Computed values

DFT (r2SCAN) gives ScZrIn (I4mm) a formation energy of -0.36 eV/atom.
DFT (r2SCAN) gives CoPdPt2Cu10 (Pm) (remark: doubtful: it includes the strain energy of another functional's geometry) a formation energy of -0.01 eV/atom.
MS-B86bl predicts that Hf3W3C4Si2 (P3m1) (remark: doubtful: it includes the strain energy of another functional's geometry) has a formation energy of -0.35 eV/atom.
PET-OMat-S+D3(BJ) (machine-learned potential) predicts that a nanosheet of AsSeCl (C2/m) (1-layer) has a formation energy of -0.42 eV/atom.
hybrid DFT (HSE06) gives Pd5O8 (F-43m) a formation energy of -0.14 eV/atom.
MACE-MPA-0 (machine-learned potential) predicts that Pt2Pd3Zn2 (C2/m) has a formation energy of -0.34 eV/atom.
DFT (PBEsol) gives Pb5Sn3S4Se4 (Pmm2) a formation energy of -0.50 eV/atom.
DFT (r2SCAN) predicts that RhAu2Zn3 (P4/mmm) has a formation energy of -0.32 eV/atom.